DFT results

crystal & symmetry & theory & result \\
\hline
Ca1 Mg3 & Fm-3m & DFT-r2SCAN & elastic constant (C11) 43.9 GPa; elastic constant (C12) 26.5 GPa; elastic constant (C44) 32.4 GPa \\
Ba3 Ge1 O1 & I4/mcm & r2SCAN+rVV10 & mean electron mass 0.20 electron masses \\